Relaxed structures from a DFT study of the reaction O-As(NMe2)2* + H2O → O-As(NMe2)(OH)* + HNMe2 (co-reactant's ligand exchange; following O-H* + As(NMe2)3 → O-As(NMe2)2* + HNMe2; the grafted As is bonded to one O of the surface) on α-cristobalite SiO2(101) with 4.9 single silanols per nm²

They can include metastable forms, forms that only their symmetry keeps from distorting, and reference structures, such as a clean host or a free molecule. Many lattices were held, and may come from another functional. Learned potentials proposed many of the starting structures, and made any amorphous part.

A slab (1 As, 4 C, 27 H, 2 N, 64 O and 32 Si atoms), relaxed in r2SCAN+rVV10 with the first 40 atoms held:
130
Lattice="12.8567 0 0 -2.0524 12.6918 0 0 0 25" pbc="T T F"
H 7.08 2.814 6
H 3.353 5.987 6
H -0.375 9.16 6
H 8.755 12.333 6
H 1.73 0.184 6.474
H 10.859 3.357 6.474
H 7.132 6.53 6.474
H 3.405 9.703 6.474
O 5.86 1.102 7.332
O 2.133 4.275 7.332
O 11.262 7.448 7.332
O 7.535 10.621 7.332
Si 6.589 2.542 7.355
Si 2.862 5.715 7.355
Si -0.866 8.888 7.355
Si 8.264 12.061 7.355
Si 2.254 0.295 7.843
O 9.267 0.518 7.774
Si 11.383 3.467 7.843
O 5.539 3.691 7.774
Si 7.656 6.64 7.843
O 1.812 6.864 7.774
Si 3.929 9.813 7.843
O 10.941 10.037 7.774
O 0 2.816 7.898
O 9.129 5.989 7.898
O 5.402 9.162 7.898
O 1.675 12.335 7.898
Si 5.232 0.017 8.345
O 2.383 1.84 8.29
Si 1.505 3.19 8.345
O 11.512 5.013 8.29
Si 10.634 6.363 8.345
O 7.785 8.186 8.29
Si 6.907 9.536 8.345
O 4.058 11.358 8.29
O 7.806 2.577 8.414
O 4.078 5.75 8.414
O 0.351 8.923 8.414
O 9.481 12.096 8.414
Si 10.775 11.238 8.847
Si 9.109 1.721 8.854
O 10.409 2.679 8.865
Si 5.377 4.891 8.86
O 6.682 5.845 8.866
Si 1.65 8.065 8.853
O 2.954 9.019 8.867
O -0.773 12.187 8.869
O 5.238 0.649 9.838
O 1.521 3.857 9.805
O 10.673 7.005 9.823
O 6.946 10.161 9.828
O 10.519 10.663 10.334
O 8.951 1.153 10.358
O 5.179 4.329 10.366
O 1.449 7.489 10.351
O 0.149 2.126 11.224
O 9.21 5.318 11.205
O 5.489 8.478 11.232
O 1.78 11.644 11.229
Si 4.611 0.378 11.306
Si 0.884 3.573 11.251
Si 9.993 6.735 11.254
Si 6.274 9.899 11.265
O -0.177 4.743 11.606
O 8.966 7.933 11.59
O 5.258 11.106 11.592
O 3.584 1.558 11.711
Si 9.425 1.362 11.896
Si 5.652 4.51 11.908
Si 1.918 7.682 11.889
Si 11.037 10.835 11.854
O -0.35 10.18 11.991
O 7.138 3.919 12.126
O 3.396 7.083 12.128
O 10.907 0.777 12.16
O 9.519 2.927 12.29
O 2.071 3.643 12.333
O 5.761 6.075 12.314
O 2.019 9.239 12.302
Si 1.173 10.615 12.322
O -1.662 12.389 12.268
O 5.788 0.365 12.416
Si 12.468 1.111 12.379
Si 8.681 4.302 12.362
O 11.143 6.746 12.394
Si 4.939 7.462 12.377
O 7.427 9.909 12.401
Si -0.395 5.875 12.744
O 8.375 0.562 12.823
Si 3.33 2.731 12.81
O 0.876 6.874 12.833
Si 8.747 9.043 12.75
O 10.017 10.045 12.835
Si 5.079 12.22 12.761
O 4.635 3.698 12.866
O -0.107 1.806 13.829
O 8.902 5.034 13.809
O 5.13 8.19 13.83
O 1.307 11.346 13.758
H 0.838 1.908 14.059
O 2.836 2.167 14.232
H 9.806 4.981 14.155
O -0.735 5.163 14.172
H 8.683 7.363 14.222
H 6.032 8.179 14.181
O 8.436 8.296 14.165
H 4.905 10.515 14.176
O 4.941 11.48 14.199
H -0.389 4.272 14.306
H 3.073 1.325 14.76
As 0.141 11.356 15.133
H 2.073 8.47 15.22
H 3.029 12.287 15.399
H 2.773 10.077 15.456
H -0.247 8.062 15.744
N 3.108 0.143 15.885
C 2.092 9.345 15.886
N 0.761 9.906 16.046
C 2.461 12.664 16.248
C -0.241 8.924 16.428
H -1.239 9.373 16.424
H 4.925 0.949 16.526
H 1.278 0.788 16.709
H 2.489 9.023 16.856
C 2.329 0.695 16.997
H 2.584 11.985 17.103
H 2.706 1.693 17.238
H -0.044 8.551 17.441
H 2.394 0.072 17.901

A slab (1 As, 4 C, 27 H, 2 N, 64 O and 32 Si atoms), relaxed in r2SCAN+rVV10 with the first 40 atoms held:
130
Lattice="12.8567 0 0 -2.0524 12.6918 0 0 0 25" pbc="T T F"
H 7.08 2.814 6
H 3.353 5.987 6
H -0.375 9.16 6
H 8.755 12.333 6
H 1.73 0.184 6.474
H 10.859 3.357 6.474
H 7.132 6.53 6.474
H 3.405 9.703 6.474
O 5.86 1.102 7.332
O 2.133 4.275 7.332
O 11.262 7.448 7.332
O 7.535 10.621 7.332
Si 6.589 2.542 7.355
Si 2.862 5.715 7.355
Si -0.866 8.888 7.355
Si 8.264 12.061 7.355
Si 2.254 0.295 7.843
O 9.267 0.518 7.774
Si 11.383 3.467 7.843
O 5.539 3.691 7.774
Si 7.656 6.64 7.843
O 1.812 6.864 7.774
Si 3.929 9.813 7.843
O 10.941 10.037 7.774
O 0 2.816 7.898
O 9.129 5.989 7.898
O 5.402 9.162 7.898
O 1.675 12.335 7.898
Si 5.232 0.017 8.345
O 2.383 1.84 8.29
Si 1.505 3.19 8.345
O 11.512 5.013 8.29
Si 10.634 6.363 8.345
O 7.785 8.186 8.29
Si 6.907 9.536 8.345
O 4.058 11.358 8.29
O 7.806 2.577 8.414
O 4.078 5.75 8.414
O 0.351 8.923 8.414
O 9.481 12.096 8.414
Si 9.111 1.722 8.85
Si 10.772 11.238 8.846
O 10.41 2.68 8.864
Si 5.377 4.891 8.857
O 6.681 5.846 8.866
Si 1.65 8.066 8.855
O 2.955 9.018 8.867
O -0.772 12.183 8.87
O 5.259 0.632 9.844
O 1.54 3.833 9.82
O 10.684 7.008 9.82
O 6.93 10.156 9.834
O 10.474 10.666 10.325
O 8.956 1.153 10.352
O 5.183 4.318 10.358
O 1.446 7.508 10.361
O 0.171 2.08 11.216
O 9.225 5.305 11.182
Si 10.011 6.72 11.25
O 1.793 11.602 11.207
Si 4.624 0.333 11.301
Si 0.908 3.525 11.266
O 5.514 8.468 11.269
Si 6.294 9.891 11.29
O -0.152 4.693 11.627
O 8.98 7.907 11.6
O 3.596 1.516 11.695
O 5.283 11.093 11.652
Si 11.042 10.803 11.829
Si 9.445 1.368 11.882
Si 5.67 4.49 11.896
Si 1.922 7.668 11.901
O -0.347 10.137 11.86
O 10.916 0.754 12.141
O 7.16 3.902 12.103
O 3.403 7.07 12.109
O 9.56 2.933 12.273
Si 8.7 4.295 12.343
O 5.766 6.05 12.312
Si 1.142 10.587 12.291
O -1.654 12.347 12.282
O 5.776 0.311 12.437
Si 12.479 1.071 12.37
O 2.079 3.563 12.374
O 11.166 6.711 12.384
Si 4.945 7.438 12.392
O 2.005 9.218 12.367
O 7.468 9.9 12.402
Si -0.379 5.837 12.75
O 8.377 0.607 12.814
Si 3.37 2.677 12.809
O 4.66 3.661 12.848
O 0.892 6.835 12.835
Si 8.773 9.019 12.76
O 10.056 10.004 12.837
Si 5.111 12.237 12.793
O 1.108 11.349 13.712
O -0.112 1.773 13.821
O 8.91 5.033 13.789
O 5.09 8.125 13.863
H 0.822 1.818 14.09
H 9.808 4.976 14.146
O 2.951 2.079 14.248
O -0.727 5.138 14.182
H 8.677 7.335 14.22
H 5.99 8.213 14.204
O 8.469 8.278 14.177
H -0.398 4.24 14.314
O 5.078 11.597 14.279
H 4.664 10.735 14.391
H -0.563 8.751 14.591
H 3.312 1.269 14.7
H -0.995 10.414 15.008
As 1.914 11 15.285
H -0.732 12.498 15.308
C -0.565 9.495 15.402
H 1.409 7.721 15.541
N 0.775 9.718 15.923
N 1.26 12.634 15.962
C 1.876 0.017 16.224
H -1.221 9.125 16.199
C 1.428 8.481 16.335
H 1.628 1.034 16.544
H 2.471 8.67 16.606
H 5.157 0.237 16.934
H -0.496 12.008 17.009
C 4.089 0.353 17.135
H 0.923 8.067 17.216
H 3.894 1.411 17.34
H 1.781 12.469 18.037

A slab (1 As, 4 C, 27 H, 2 N, 64 O and 32 Si atoms), relaxed in r2SCAN+rVV10 with the first 40 atoms held:
130
Lattice="12.8567 0 0 -2.0524 12.6918 0 0 0 25" pbc="T T F"
H 7.08 2.814 6
H 3.353 5.987 6
H -0.375 9.16 6
H 8.755 12.333 6
H 1.73 0.184 6.474
H 10.859 3.357 6.474
H 7.132 6.53 6.474
H 3.405 9.703 6.474
O 5.86 1.102 7.332
O 2.133 4.275 7.332
O 11.262 7.448 7.332
O 7.535 10.621 7.332
Si 6.589 2.542 7.355
Si 2.862 5.715 7.355
Si -0.866 8.888 7.355
Si 8.264 12.061 7.355
Si 2.254 0.295 7.843
O 9.267 0.518 7.774
Si 11.383 3.467 7.843
O 5.539 3.691 7.774
Si 7.656 6.64 7.843
O 1.812 6.864 7.774
Si 3.929 9.813 7.843
O 10.941 10.037 7.774
O 0 2.816 7.898
O 9.129 5.989 7.898
O 5.402 9.162 7.898
O 1.675 12.335 7.898
Si 5.232 0.017 8.345
O 2.383 1.84 8.29
Si 1.505 3.19 8.345
O 11.512 5.013 8.29
Si 10.634 6.363 8.345
O 7.785 8.186 8.29
Si 6.907 9.536 8.345
O 4.058 11.358 8.29
O 7.806 2.577 8.414
O 4.078 5.75 8.414
O 0.351 8.923 8.414
O 9.481 12.096 8.414
Si 10.776 11.239 8.848
Si 9.109 1.722 8.85
O 10.409 2.679 8.864
Si 5.377 4.891 8.857
O 6.681 5.846 8.866
Si 1.65 8.067 8.857
O 2.956 9.018 8.866
O -0.773 12.189 8.867
O 5.276 0.621 9.84
O 1.532 3.832 9.823
O 10.668 7.007 9.822
O 6.919 10.164 9.831
O 10.522 10.67 10.336
O 8.936 1.155 10.352
O 5.179 4.323 10.359
O 1.443 7.523 10.367
O 0.106 2.127 11.222
O 9.179 5.339 11.201
Si 4.61 0.361 11.285
Si 0.869 3.556 11.262
Si 9.977 6.749 11.25
O 5.465 8.498 11.257
Si 6.253 9.917 11.277
O 1.748 11.65 11.258
O 3.593 1.584 11.584
O -0.167 4.747 11.606
O 8.961 7.954 11.584
O 5.245 11.131 11.618
Si 9.406 1.382 11.885
Si 5.644 4.517 11.901
Si 1.902 7.705 11.912
Si 11.037 10.844 11.858
O -0.353 10.197 11.998
O 10.875 0.768 12.15
O 7.126 3.923 12.137
O 3.376 7.092 12.135
O 9.523 2.95 12.262
O 5.741 6.08 12.301
O -1.676 12.4 12.277
O 5.75 0.369 12.434
Si 12.431 1.107 12.375
O 2.031 3.573 12.388
Si 8.67 4.316 12.358
O 11.129 6.742 12.389
Si 4.919 7.468 12.392
O 1.998 9.252 12.372
O 7.415 9.925 12.401
Si 1.155 10.64 12.389
Si 3.346 2.692 12.736
Si -0.408 5.876 12.743
Si 8.735 9.061 12.748
O 8.339 0.621 12.82
O 4.609 3.7 12.845
O 0.857 6.88 12.838
O 10.001 10.066 12.83
Si 5.067 12.256 12.779
O -0.17 1.808 13.829
O 8.897 5.037 13.808
O 1.257 11.377 13.824
O 5.094 8.161 13.857
H 0.751 1.789 14.132
O 2.986 1.924 14.132
H 3.259 0.994 14.19
H 9.8 4.987 14.153
O -0.753 5.155 14.165
H 8.681 7.383 14.228
H 5.998 8.226 14.195
O 8.432 8.315 14.163
O 4.999 11.573 14.244
H -0.425 4.255 14.29
H 4.681 10.664 14.308
H -0.966 9.077 14.472
H -0.959 10.776 14.979
C -0.793 9.754 15.322
H 0.676 7.522 15.415
As 1.973 10.631 15.409
N 0.54 9.598 15.87
H 4.611 1.274 16.023
H 11.311 9.524 16.088
C 0.856 8.227 16.239
H 3.708 12.622 16.156
H 1.998 0.555 16.316
H 1.905 8.143 16.538
N 1.712 12.064 16.485
C 4.839 0.349 16.569
C 0.425 12.507 16.975
H 0.242 7.917 17.094
H -0.241 11.651 17.092
H 5.019 0.615 17.618
H 2.606 0.283 17.959

A slab (1 As, 4 C, 27 H, 2 N, 64 O and 32 Si atoms), relaxed in r2SCAN+rVV10 with the first 40 atoms held:
130
Lattice="12.8567 0 0 -2.0524 12.6918 0 0 0 25" pbc="T T F"
H 7.08 2.814 6
H 3.353 5.987 6
H -0.375 9.16 6
H 8.755 12.333 6
H 1.73 0.184 6.474
H 10.859 3.357 6.474
H 7.132 6.53 6.474
H 3.405 9.703 6.474
O 5.86 1.102 7.332
O 2.133 4.275 7.332
O 11.262 7.448 7.332
O 7.535 10.621 7.332
Si 6.589 2.542 7.355
Si 2.862 5.715 7.355
Si -0.866 8.888 7.355
Si 8.264 12.061 7.355
Si 2.254 0.294 7.843
O 9.266 0.518 7.774
Si 11.383 3.467 7.843
O 5.539 3.691 7.774
Si 7.656 6.64 7.843
O 1.812 6.864 7.774
Si 3.929 9.813 7.843
O 10.942 10.037 7.774
O 0 2.816 7.898
O 9.129 5.989 7.898
O 5.402 9.162 7.898
O 1.675 12.335 7.898
Si 5.232 0.017 8.345
O 2.383 1.84 8.29
Si 1.505 3.19 8.345
O 11.512 5.013 8.29
Si 10.634 6.363 8.345
O 7.785 8.186 8.29
Si 6.907 9.536 8.345
O 4.058 11.358 8.29
O 7.806 2.577 8.414
O 4.078 5.75 8.414
O 0.351 8.923 8.414
O 9.48 12.096 8.414
Si 10.775 11.239 8.848
Si 9.109 1.721 8.854
O 10.409 2.678 8.865
Si 5.377 4.891 8.86
O 6.681 5.846 8.866
Si 1.651 8.065 8.853
O 2.955 9.019 8.868
O -0.773 12.187 8.869
O 5.24 0.651 9.838
O 1.522 3.856 9.806
O 10.673 7.005 9.823
O 6.95 10.162 9.827
O 10.522 10.664 10.336
O 8.949 1.154 10.359
O 5.177 4.331 10.366
O 1.449 7.491 10.352
O 0.146 2.129 11.226
O 9.212 5.319 11.207
O 5.49 8.479 11.229
O 1.776 11.648 11.222
Si 4.611 0.379 11.304
Si 0.884 3.574 11.253
Si 9.994 6.737 11.255
Si 6.275 9.899 11.263
O -0.172 4.748 11.606
O 8.967 7.934 11.591
O 5.259 11.108 11.584
O 3.587 1.561 11.709
Si 9.423 1.363 11.897
Si 5.651 4.513 11.908
Si 1.918 7.687 11.889
Si 11.037 10.837 11.857
O -0.35 10.185 11.998
O 7.137 3.923 12.125
O 3.396 7.088 12.129
O 10.905 0.778 12.161
O 9.517 2.928 12.292
O 2.071 3.64 12.336
O 5.759 6.077 12.316
O 2.02 9.245 12.299
Si 1.175 10.622 12.321
O -1.664 12.392 12.269
O 5.787 0.36 12.416
Si 12.465 1.114 12.381
Si 8.68 4.304 12.363
O 11.145 6.747 12.394
Si 4.94 7.466 12.376
O 7.427 9.91 12.4
Si -0.392 5.878 12.745
O 8.372 0.563 12.823
Si 3.332 2.731 12.811
O 0.876 6.882 12.834
Si 8.746 9.045 12.751
O 10.016 10.047 12.837
Si 5.08 12.217 12.757
O 4.635 3.701 12.867
O -0.111 1.809 13.83
O 8.897 5.037 13.81
O 5.131 8.198 13.828
O 1.318 11.358 13.752
H 0.832 1.903 14.065
O 2.842 2.164 14.233
H 9.798 4.98 14.162
O -0.729 5.165 14.173
H 8.679 7.365 14.221
H 6.034 8.188 14.178
O 8.433 8.298 14.165
H 4.901 10.505 14.164
O 4.95 11.469 14.192
H -0.385 4.273 14.305
H 3.097 1.329 14.763
As 0.171 11.368 15.145
H 2.116 8.497 15.2
H 3.071 12.284 15.384
H 2.804 10.103 15.474
H -0.197 8.065 15.642
N 3.156 0.143 15.895
C 2.123 9.358 15.883
N 0.787 9.907 16.045
C 2.514 12.664 16.24
C -0.215 8.899 16.361
H -1.217 9.338 16.354
H 4.981 0.951 16.508
H 1.341 0.793 16.75
H 2.515 9.02 16.851
C 2.396 0.694 17.02
H 2.65 11.989 17.096
H 2.782 1.691 17.257
H -0.036 8.486 17.361
H 2.473 0.069 17.921

A slab (1 As, 4 C, 29 H, 2 N, 65 O and 32 Si atoms), relaxed in r2SCAN+rVV10 with the first 40 atoms held:
133
Lattice="12.8567 0 0 -2.0524 12.6918 0 0 0 25" pbc="T T F"
H 7.08 2.814 6
H 3.353 5.987 6
H -0.375 9.16 6
H 8.755 12.333 6
H 1.73 0.184 6.474
H 10.859 3.357 6.474
H 7.132 6.53 6.474
H 3.405 9.703 6.474
O 5.86 1.102 7.332
O 2.133 4.275 7.332
O 11.262 7.448 7.332
O 7.535 10.621 7.332
Si 6.589 2.542 7.355
Si 2.862 5.715 7.355
Si -0.866 8.888 7.355
Si 8.264 12.061 7.355
Si 2.254 0.294 7.843
O 9.266 0.518 7.774
Si 11.383 3.467 7.843
O 5.539 3.691 7.774
Si 7.656 6.64 7.843
O 1.812 6.864 7.774
Si 3.929 9.813 7.843
O 10.942 10.037 7.774
O 0 2.816 7.898
O 9.129 5.989 7.898
O 5.402 9.162 7.898
O 1.675 12.335 7.898
Si 5.232 0.017 8.345
O 2.383 1.84 8.29
Si 1.505 3.19 8.345
O 11.512 5.013 8.29
Si 10.634 6.363 8.345
O 7.785 8.186 8.29
Si 6.907 9.536 8.345
O 4.058 11.358 8.29
O 7.806 2.577 8.414
O 4.078 5.75 8.414
O 0.351 8.923 8.414
O 9.48 12.096 8.414
Si 9.1 1.723 8.841
O 10.414 2.664 8.873
Si 5.383 4.893 8.856
O 6.683 5.851 8.866
Si 1.651 8.064 8.856
O 2.955 9.019 8.867
Si 10.776 11.238 8.851
O -0.774 12.191 8.872
O 5.248 0.649 9.84
O 1.507 3.792 9.842
O 10.688 7.006 9.821
O 6.973 10.173 9.821
O 8.816 1.164 10.327
O 10.538 10.665 10.343
O 5.238 4.323 10.362
O 1.467 7.484 10.356
O 9.408 5.197 11.22
O 5.575 8.417 11.184
O 1.836 11.614 11.226
Si 4.664 0.345 11.32
Si 0.968 3.535 11.341
Si 10.083 6.672 11.272
Si 6.329 9.849 11.257
O 0.23 2.088 11.403
O 8.984 7.796 11.648
O 5.281 11.016 11.619
O -0.08 4.701 11.732
O 10.896 0.611 11.811
Si 9.416 1.26 11.817
O 3.644 1.505 11.788
Si 5.774 4.494 11.884
Si 1.988 7.663 11.881
Si 11.074 10.777 11.864
O -0.297 10.159 11.966
O 7.268 3.905 12.082
O 3.472 7.057 12.071
Si 12.371 0.989 12.344
O 9.604 2.788 12.336
O 5.858 6.053 12.314
Si 5.013 7.426 12.343
O 2.087 9.22 12.299
Si 1.225 10.586 12.318
O 5.862 0.319 12.408
O 2.204 3.609 12.368
Si 8.82 4.212 12.371
O 11.25 6.745 12.383
O 7.495 9.852 12.379
O -1.672 12.322 12.352
O 8.451 0.449 12.821
O 4.785 3.672 12.846
Si -0.307 5.881 12.827
Si 8.788 8.959 12.759
O 10.082 9.93 12.824
Si 5.122 12.14 12.775
Si 3.475 2.719 12.857
O 0.983 6.863 12.862
O 9.043 4.923 13.824
O 5.184 8.179 13.786
O 1.34 11.317 13.753
O 12.256 1.548 13.886
H 11.423 2.001 14.065
H 9.964 4.973 14.132
H 6.08 8.16 14.153
O 8.439 8.272 14.196
H 4.913 10.453 14.192
O 4.972 11.418 14.218
O -0.689 5.285 14.276
H 8.725 7.356 14.308
O 3.173 2.265 14.363
H -0.047 4.663 14.726
H 3.155 1.342 14.808
H 0.414 2.674 14.958
H 1.767 3.314 15.141
As 0.167 11.319 15.129
H 2.152 8.485 15.225
O 0.832 3.442 15.386
H 3.039 12.297 15.373
H 2.818 10.101 15.503
H -0.156 8.018 15.672
N 3.112 0.118 15.877
C 2.143 9.348 15.907
N 0.799 9.881 16.054
C 2.473 12.666 16.228
C -0.192 8.863 16.376
H -1.199 9.289 16.351
H 4.918 0.961 16.496
H 1.279 0.707 16.742
H 2.528 9.017 16.879
C 2.336 0.633 17.01
H 2.616 11.992 17.083
H 2.689 1.639 17.258
H -0.017 8.471 17.384
H 0.383 12.69 17.902

A slab (1 As, 4 C, 29 H, 2 N, 65 O and 32 Si atoms), relaxed in r2SCAN+rVV10 with the first 40 atoms held:
133
Lattice="12.8567 0 0 -2.0524 12.6918 0 0 0 25" pbc="T T F"
H 7.08 2.814 6
H 3.353 5.987 6
H -0.375 9.16 6
H 8.755 12.333 6
H 1.73 0.184 6.474
H 10.859 3.357 6.474
H 7.132 6.53 6.474
H 3.405 9.703 6.474
O 5.86 1.102 7.332
O 2.133 4.275 7.332
O 11.262 7.448 7.332
O 7.535 10.621 7.332
Si 6.589 2.542 7.355
Si 2.862 5.715 7.355
Si -0.866 8.888 7.355
Si 8.264 12.061 7.355
Si 2.254 0.294 7.843
O 9.266 0.518 7.774
Si 11.383 3.467 7.843
O 5.539 3.691 7.774
Si 7.656 6.64 7.843
O 1.812 6.864 7.774
Si 3.929 9.813 7.843
O 10.942 10.037 7.774
O 0 2.816 7.898
O 9.129 5.989 7.898
O 5.402 9.162 7.898
O 1.675 12.335 7.898
Si 5.232 0.017 8.345
O 2.383 1.84 8.29
Si 1.505 3.19 8.345
O 11.512 5.013 8.29
Si 10.634 6.363 8.345
O 7.785 8.186 8.29
Si 6.907 9.536 8.345
O 4.058 11.358 8.29
O 7.806 2.577 8.414
O 4.078 5.75 8.414
O 0.351 8.923 8.414
O 9.48 12.096 8.414
Si 9.098 1.722 8.841
Si 5.382 4.895 8.847
O 10.413 2.664 8.872
O 6.683 5.851 8.864
Si 1.651 8.064 8.85
O 2.953 9.02 8.867
Si 10.777 11.236 8.854
O -0.776 12.193 8.869
O 1.564 3.812 9.837
O 10.694 6.996 9.828
O 6.991 10.183 9.814
O 5.197 0.592 9.872
O 8.795 1.182 10.329
O 5.219 4.319 10.343
O 1.462 7.45 10.334
O 10.562 10.652 10.345
O 0.208 2.075 11.242
O 9.333 5.221 11.194
O 5.515 8.482 11.155
Si 6.314 9.887 11.238
Si 0.961 3.512 11.299
Si 10.056 6.669 11.265
Si 4.655 0.376 11.392
O 1.779 11.679 11.468
O 8.988 7.816 11.64
O 5.302 11.091 11.57
O -0.114 4.673 11.662
O 10.886 0.642 11.766
Si 9.416 1.297 11.81
O 3.707 1.607 11.844
Si 2.001 7.642 11.849
Si 5.755 4.544 11.854
Si 11.081 10.781 11.875
O 3.48 7.016 12.035
O -0.299 10.169 12.023
O 7.218 3.882 12.062
O 5.92 6.114 12.214
O 2.106 9.192 12.243
Si 12.368 1.03 12.261
O 9.599 2.836 12.306
Si 8.762 4.223 12.341
Si 5.01 7.446 12.299
O -1.72 12.341 12.329
O 5.892 0.358 12.444
O 2.098 3.555 12.439
O 11.214 6.673 12.4
O 7.465 9.849 12.374
Si 1.226 10.534 12.487
Si 8.77 8.976 12.75
O 8.471 0.497 12.836
O 4.711 3.847 12.845
Si -0.297 5.853 12.755
O 0.985 6.828 12.822
O 10.053 9.955 12.819
Si 5.158 12.174 12.767
Si 3.471 2.81 12.919
O 12.325 1.698 13.757
H 11.879 2.553 13.806
O 8.944 4.951 13.796
O 5.164 8.167 13.758
O 1.32 10.932 14.033
H 6.059 8.169 14.128
H 4.89 10.455 14.144
H 9.831 4.923 14.178
O -0.607 5.191 14.222
O 8.442 8.282 14.189
O 5.095 11.399 14.187
H 8.675 7.348 14.268
O 3.377 2.39 14.46
As 0.131 12.361 14.674
H 0.151 4.956 14.767
H 2.534 2.098 14.951
H 11.297 9.132 15.035
H 5.127 0.448 15.05
H 0.183 9.442 15.182
H 0.652 1.557 15.406
N -1.048 11.139 15.351
H 9.748 10.863 15.486
H 10.254 12.556 15.53
C -0.799 9.725 15.559
H 3.133 11.462 15.607
O 1.483 1.297 15.824
C 10.515 11.553 15.86
C 2.901 12.481 15.898
N 1.484 12.556 16.279
H 3.287 0.819 16.537
H -0.858 9.474 16.63
H 5.584 0.094 16.739
H 10.479 11.532 16.96
H 1.314 10.634 17.093
C 1.146 11.666 17.4
H 0.098 11.807 17.662
H 1.781 11.895 18.26

A slab (1 As, 4 C, 29 H, 2 N, 65 O and 32 Si atoms), relaxed in r2SCAN+rVV10 with the first 40 atoms held:
133
Lattice="12.8567 0 0 -2.0524 12.6918 0 0 0 25" pbc="T T F"
H 7.08 2.814 6
H 3.353 5.987 6
H -0.375 9.16 6
H 8.755 12.333 6
H 1.73 0.184 6.474
H 10.859 3.357 6.474
H 7.132 6.53 6.474
H 3.405 9.703 6.474
O 5.86 1.102 7.332
O 2.133 4.275 7.332
O 11.262 7.448 7.332
O 7.535 10.621 7.332
Si 6.589 2.542 7.355
Si 2.862 5.715 7.355
Si -0.866 8.888 7.355
Si 8.264 12.061 7.355
Si 2.254 0.294 7.843
O 9.266 0.518 7.774
Si 11.383 3.467 7.843
O 5.539 3.691 7.774
Si 7.656 6.64 7.843
O 1.812 6.864 7.774
Si 3.929 9.813 7.843
O 10.942 10.037 7.774
O 0 2.816 7.898
O 9.129 5.989 7.898
O 5.402 9.162 7.898
O 1.675 12.335 7.898
Si 5.232 0.017 8.345
O 2.383 1.84 8.29
Si 1.505 3.19 8.345
O 11.512 5.013 8.29
Si 10.634 6.363 8.345
O 7.785 8.186 8.29
Si 6.907 9.536 8.345
O 4.058 11.358 8.29
O 7.806 2.577 8.414
O 4.078 5.75 8.414
O 0.351 8.923 8.414
O 9.48 12.096 8.414
Si 9.101 1.72 8.844
Si 10.775 11.236 8.845
O 10.413 2.665 8.869
Si 5.383 4.893 8.855
O 6.682 5.851 8.864
Si 1.651 8.065 8.855
O 2.955 9.02 8.865
O -0.778 12.192 8.871
O 5.247 0.664 9.834
O 1.478 3.777 9.848
O 10.695 7.031 9.807
O 6.974 10.179 9.818
O 8.851 1.145 10.329
O 10.537 10.626 10.322
O 5.232 4.329 10.363
O 1.473 7.491 10.357
O 9.406 5.245 11.203
O 5.557 8.458 11.194
O 1.8 11.665 11.215
Si 4.654 0.382 11.314
Si 10.08 6.716 11.257
Si 6.326 9.881 11.257
Si 0.968 3.599 11.367
O 0.21 2.172 11.542
O 8.977 7.844 11.613
O 5.293 11.065 11.606
O -0.055 4.793 11.73
Si 9.434 1.289 11.826
O 3.648 1.559 11.776
Si 11.082 10.764 11.833
O 10.907 0.62 11.875
Si 5.783 4.522 11.879
Si 1.994 7.704 11.878
O -0.29 10.143 11.952
O 7.277 3.941 12.063
O 3.468 7.081 12.081
O 9.613 2.832 12.274
O 2.239 3.695 12.349
Si 8.831 4.245 12.349
O 5.862 6.085 12.292
Si 5.01 7.452 12.347
O 2.12 9.272 12.255
Si 1.222 10.614 12.299
O -1.647 12.32 12.264
O 5.85 0.342 12.405
Si 12.394 0.983 12.385
O 11.244 6.816 12.367
O 7.491 9.883 12.381
Si 8.785 8.985 12.746
O 8.441 0.501 12.826
Si 3.481 2.773 12.846
Si -0.314 5.962 12.83
O 10.08 9.959 12.82
Si 5.123 12.181 12.769
O 4.806 3.703 12.858
O 0.971 6.952 12.876
O 1.331 11.339 13.739
O 9.058 4.954 13.802
O 5.185 8.191 13.797
O 12.353 1.447 13.96
H 9.973 4.959 14.13
H 6.081 8.168 14.165
O 8.447 8.283 14.177
H 4.896 10.49 14.186
O 4.984 11.453 14.212
O 3.138 2.317 14.345
O -0.71 5.375 14.277
H 8.746 7.371 14.287
H 11.95 0.812 14.56
H -0.087 4.729 14.722
H 3.138 1.394 14.778
H 0.29 2.751 14.914
H 1.683 3.325 15.088
H 2.221 8.663 15.093
As 0.184 11.359 15.131
O 0.757 3.49 15.345
H 3.047 12.367 15.317
H -0.102 8.093 15.487
H 2.866 10.219 15.636
N 3.124 0.162 15.86
C 2.175 9.418 15.891
N 0.823 9.927 16.069
C 4.549 0.06 16.175
C -0.15 8.858 16.276
H -1.165 9.262 16.306
H 4.926 1.065 16.398
H 1.306 0.758 16.75
H 2.517 8.948 16.821
C 2.37 0.698 16.996
H 2.681 12.113 17.048
H 2.716 1.714 17.208
H 0.043 8.363 17.235
H 2.492 0.088 17.901
